Calculated properties

compound & symmetry & case & functional & remark & result \\
\hline
RbCsClI & #99 & neutral Cl on the I site (ClI), calculated in a cell of 32 atoms & HSE06@PBE & - & computed largest Eg near the Fermi energy 4.954 eV; computed energy separation between the highest filled and lowest empty states 4.954 eV \\
MoW2NbSe8 & #156 & Sb dopant on a W site (SbW) (site 2 of 2), sublattice concentration 1/8 & GGA-PBEsol & doubtful & average DOS within approximately ±0.4 eV of the Fermi level 0.295 states/eV per atom \\